Computed values

Q: What does DFT-PBEsol give for KRb3Ta4O12 (space group Cm)?
A: The mean distance from Rb to its 4 nearest neighbours is 2.773 Å and the mean distance from K to its 4 nearest neighbours is 2.768 Å.